Simulation summary

When bond cleavage in Hf(CH₃O)(CH₃)* to yield Hf(CH₃O)* and CH₃* on the Si-terminated HfSi(210) slab (bulk cell with b < c < a) is calculated with rev-vdW-DF2, the length of the breaking Hf-C bond in the transition state is 3.95 Å, the absolute value of the transition-state imaginary frequency, frozen slab is 126 cm⁻¹, the q_Bader(ads) at the TS is -0.28 e and the ZPE correction to the forward barrier is -0.01 eV.
When the reaction Al(CH₃)I* → AlI* + CH₃* on Al/Cu-terminated θ-CuAl₂(101) is calculated with rev-vdW-DF2, the length of the breaking Al-C bond in the transition state is 2.43 Å, the absolute value of the transition-state imaginary frequency, frozen slab is 49 cm⁻¹, the q_Bader(ads) at the TS is -0.33 e and the ZPE correction to the forward barrier is -0.02 eV.
We ran r2SCAN+rVV10 on a surface Hf atom (bonded to 4 F and 4 O; 2.2 Å below the adsorbate-free surface's top heavy atom) beside intact adsorbed SiH2(NHtBu)2 on monoclinic HfO₂(1̄11) fluorinated to 18.3 F atoms/nm² (surface concentration Γ = 0.76 nm⁻²) (remark: the surface is metastable, as it has a lower form; a bond of the surface opens) and found that its shortest Hf–F bond is 1.90 Å, its max. Hf-F bond distance is 2.23 Å, its shortest Hf–O bond is 2.09 Å and its max. Hf-O bond distance is 2.41 Å.
We ran optB88-vdW//rev-vdW-DF2 on the reaction CHCCHCC* → CHCC* + CHC* on the Al/Co termination of CoAl(110) precovered by O at 6.6 per nm² (cell cross-section 0.91 nm^2) (remark: the same calculation in rev-vdW-DF2 missed its lab check on clean surfaces' barriers; the layer rearranges into a higher form than its reference, and a lower one may exist; the barrier may be far too high, as the top wasn't joined to the reactant; no saddle, as the path falls straight to the products) and found that its barrier along the proposed path, relative to the adsorbed reactant is 1.33 eV and its height of the proposed path's energy maximum above the individually adsorbed products is 1.70 eV.
When Fe on Ga's site next to P on N's site in wurtzite GaN (P63mc) (charge 0, C3v symmetry, atom: the defect's P, with 3 Ga and 1 Fe as neighbours) is calculated with DFT-r2SCAN, the on-site force constant along the stiffest axis (all other atoms fixed) is 20.0 eV/Å², the second-largest eigenvalue of the single-atom Hessian (all other atoms frozen) is 19.8 eV/Å² and the lowest eigenvalue of the single-atom Hessian (all other atoms frozen) is 19.0 eV/Å².
When the reaction Me* → CH2* + H* (ligand's decomposition on a metal; following CH4 → Me* + H) on W(110) surface, no adsorbates or surface termination groups (periodic surface cell, 1.13 nm²) is calculated with transition-state theory on r2SCAN+rVV10, the log10 of k in 1/s for the activated step at a temperature of 100 °C is 7.0, the log10 of k in 1/s for the activated step at a temperature of 200 °C is 8.3, the log10 of k in 1/s for the activated step at a temperature of 300 °C is 9.2 and the log10 of k in 1/s for the activated step at a temperature of 400 °C is 9.9.
We ran transition-state theory on ωB97M-V//r2SCAN+rVV10 on the reaction O-H* + O-Si(nPr)(OMe)2* → (O)2Si(nPr)(OMe)* + MeOH (later ligand exchange; following O-H* + Si(nPr)(OMe)3 → O-Si(nPr)(OMe)2* + MeOH; the grafted Si is bonded to one O of the surface) on amorphous SiO2 with 4.1 OH per nm² (1.45 nm² cell) (remark: r2SCAN+rVV10 missed its lab check on barriers; one patch of a glass that a learned potential made) and found that its log10 of k in 1/s for the activated step at a temperature of 100 °C is -6.0, its log10 of k in 1/s for the activated step at a temperature of 200 °C is -2.4, its log10 of k in 1/s for the activated step at a temperature of 300 °C is 0.0 and its log10 of k in 1/s for the activated step at a temperature of 400 °C is 1.6.
We ran DD-PBE0 on HSE06 geometries on the Cuᵢ-Ga_Al complex in α-aluminium oxide (charge 0, spin 1/2, about C3 symmetry, nucleus: Cu with 1 Ga at 2.10 Å, 6 O at 2.12 to 2.17 Å and 1 Al at 2.28 Å, part of the defect, 2.1 Å from the atom with the most spin) (remark: not checked against measurements; this charge is never the stable one) and found that its ⁶³Cu NQCC (eQV_zz/h) is -6.84 MHz.
When Ga migration by the vacancy mechanism in Re (P63/mmc) (on Re's site, paired with a vacancy of Re) is calculated with DFT-r2SCAN, the Bader charge on Ga at the saddle point is 0.14 e, the Ga magnetic moment at the saddle point is 0 μ_B, the relaxation volume at the saddle point is -3.6 Å^3 and the shortest Ga-Re interatomic distance at the saddle point is 2.59 Å.
When an ordered monolayer of the amine C12H27N (R-NH2 → RNH2*, R = dodecyl) on bare CoSi2(111), ending in a Si-Co-Si trilayer (areal density 4.1 nm⁻², 2-molecule supercell) is calculated with r2SCAN+rVV10 on rev-vdW-DF2 geometries (remark: not checked against measurements; not every molecule is bonded to the surface), the monolayer formation energy per molecule from the uncoated substrate and the vapor (negative values favorable) is -1.78 eV.
When C_i near the nitrided SiO₂/4H-SiC(112̄0) interface (depth 0.1 Å in a-SiO₂ from interface 2, q = +2: 1 H, 1 N and 1 Si neighbours, q = -2: 1 O and 2 Si neighbours) is calculated with TASK (remark: one site in one model; the defect moves or rebonds away from this site; the same calculation in HSE06 missed its lab check), the U_eff (q = +1) is -0.09 eV.
We ran DFT-r2SCAN on bulk diffusion of Zn in fcc Rh (remark: this method missed its lab check) and found that its Zn–V pair migration energy (Rh sites) is 1.70 eV.
When a Ga atom (neighbours O at 1.81, 1.84, 1.84 and 1.88 Å; nearest metal Ga at 3.10 Å; 4.6 Å from the defect) at an O vacancy holding one H (charge 0; as H on metal; the missing O was bonded to 3 Ga; nearest metals Ga at 1.7 Å, Ga at 2.5 Å, Ga at 2.7 Å, Ga at 3.2 Å and Ga at 3.7 Å) in a-Ga₂O₃ is calculated with HSE06 on r2SCAN geometries (remark: a learned potential made the glass; this form is never the stable one in HSE06), the s-orbital spin population in the atom's PAW sphere is 0.003 electrons, the p-orbital spin population in the atom's PAW sphere is 0.003 electrons and the d component of the site-projected spin magnetisation (PAW sphere) is 0.001 electrons.
When a Cuᵢ center in sphalerite-type cadmium(II) telluride (Δμi = 0 for all elements, relative to the elemental phases) is calculated with r2SCAN+rVV10 with HSE06 band edges (remark: a lower state may be missing; not checked against measurements), the ΔHf (EF = E_VBM + Eg/2) is 0.98 eV and the equilibrium charge state for a mid-gap Fermi level is 1 e.
We ran LDA on r2SCAN+rVV10 geometries on a freestanding (100)-oriented ZrO₂ thin film 6 cation layers thick, cut from the ferroelectric orthorhombic Pca2_1 phase (c-polar, clean 1×2 slab cell, 1 Hf substituting Zr per 51 Å² cell, dopants in the top cation layer) (remark: the same calculation in r2SCAN+rVV10 missed its lab check; the doped film is only metastable; the doped film is only metastable with the dopants in the middle) and found that its segregation energy from the film's middle (negative if favorable) is 0.082 eV per Hf.
We ran DFT-r2SCAN on an O atom (bonded to 1 Ga and 2 Zn; 3.50 Å from the defect) at an O vacancy (charge +2; the missing O was bonded to 2 Ga and 1 Zn; nearest metals Ga at 2.1 Å, Zn at 2.6 Å, Zn at 3.0 Å, Ga at 3.3 Å and Zn at 3.4 Å) in amorphous Ga-Zn mixed oxide with a molar Ga-to-Zn ratio of 1:5 (remark: not checked against measurements; a learned potential made the glass; without the cell's charged background, about 0.2 eV higher per unit of positive charge; with the core hole its sign may differ) and found that its initial-state ΔBE(O 1s) vs. the O mean in the defect-free film is 0.23 eV and its initial-state O 1s core-level shift (CLS) from the same atom's binding energy in the pristine structure is 0.40 eV.
When a Zn atom (bonded to 4 O at 1.94 to 2.08 Å) in amorphous In-Zn oxide (In:Zn = 1:5) (defect-free, quenched sample 3) is calculated with r2SCAN with semicore states (remark: such values missed their lab check; a learned potential made the glass), the ⁶⁷Zn quadrupolar coupling constant C_Q is 23.6 MHz.
When thermal ALD of Ru on Ru(0001) from Ru(hfac)2(CO)2, then CH3CH2I, then H2 (doses: 10 Pa for 2 s then 100 Pa for 10 s then 100 Pa for 10 s, with 5 s purges, hfac: hexafluoroacetylacetonate) is calculated with a mean-field microkinetic model on RPBE//rev-vdW-DF2 (worse than guessing on published processes) (remark: this model missed its lab check; the model has no sink for the precursor's carbon, so any that stays limits growth; no growth of Ru, with solid C favoured; that may be false, as this functional puts deposition too far uphill), the net growth per cycle (GPC) of Ru at 100 °C is 0.00 atoms/nm², the net growth per cycle (GPC) of Ru at 200 °C is 0.00 atoms/nm², the net growth per cycle (GPC) of Ru at 300 °C is 0.00 atoms/nm² and the net growth per cycle (GPC) of Ru at 400 °C is 0.00 atoms/nm².
When the transition state for diffusion of B into the TiN(100) surface (boron coverage 1.4 nm⁻², connecting the most favorable sites on the surface and at most 2.15 Å beneath it) is calculated with rev-vdW-DF2 (remark: magnetic, but relaxed without spin; the highest saddle may be that of a move along the surface; the saddle leads to a state with a displaced host atom), the height of B relative to the top atomic plane of the clean surface is 0.68 Å, the nearest-neighbor B–N distance is 1.48 Å, the nearest-neighbor B–Ti distance is 2.08 Å and the Bader net atomic charge Q(B) is 1.05 e.
When an Al_La center in hexagonal lanthanum(III) oxide (charge +1, C1 but nearly Cs symmetry, atom: the defect's Al, with 4 O as neighbours) is calculated with DFT-r2SCAN, the Einstein frequency along the stiffest axis (all other atoms fixed) is 502 cm⁻¹, the Einstein-oscillator wavenumber ν̃_E for one atom vibrating along its second-stiffest axis in an otherwise rigid lattice is 489 cm⁻¹ and the single-atom vibrational frequency in the softest direction with all other atoms frozen is 451 cm⁻¹.
We ran TASK on r2SCAN+rVV10 geometries on (0001)-oriented wurtzite Al₀.₆₇Sc₀.₃₃N between shorted (110)-oriented molybdenum electrodes (8 cation planes thick, ordered alloy with zigzag chains of the rarer cation, bcc Mo strained to fit the film, abrupt single-domain model, with 1/3 H added for each outermost cation at its top interface) (remark: not checked against measurements; such voltages were far off in lab checks, mostly with the wrong sign) and found that its built-in bias Vbi (TE minus BE electron barrier, D = 0) is -0.01 V.
We ran r2SCAN+rVV10 on bare 2×2-reconstructed Si(111) containing adatoms and rest atoms, following bromine adsorption to 7.8 × 10¹⁴ cm⁻² (1.53 nm^2 surface supercell) (remark: a rebuilt layer, which a real surface needn't reach) and found that its broken backbonds per supercell is 10.
We ran PBEsol (partly with r2SCAN force constants) + T-matrix and Boltzmann transport on a Wᵢ center in c-boron nitride (neutral defects at 1e20 cm⁻³) (remark: the same calculation in r2SCAN missed its lab check; from a small supercell, whose images affect the defect strongly) and found that its average rate of phonon scattering by defects at 3 THz is 16 ns⁻¹, its average rate of phonon scattering by defects at 4 THz is 160 ns⁻¹, its average rate of phonon scattering by defects at 6 THz is 640 ns⁻¹, its average rate of phonon scattering by defects at 8 THz is 340 ns⁻¹, its average rate of phonon scattering by defects at 12 THz is 370 ns⁻¹ and its average rate of phonon scattering by defects at 16 THz is 280 ns⁻¹.
When an In atom (bonded to 6 O; 2.82 Å from the defect) at interstitial H (charge -1; as a hydroxyl; nearest metals Zn at 2.3 Å, Zn at 2.4 Å, In at 2.8 Å, Zn at 3.0 Å and In at 3.0 Å) in amorphous In-Zn mixed oxide with a molar In-to-Zn ratio of 1:2 is calculated with HSE06 on r2SCAN geometries (remark: such values missed their lab check, which had only other elements; a learned potential made the glass; it may ionize in a larger cell; metals trap two of the electrons, and in HSE06 such forms are almost never as stable as charge +1), the indium-115 quadrupolar coupling C_Q is 200 MHz.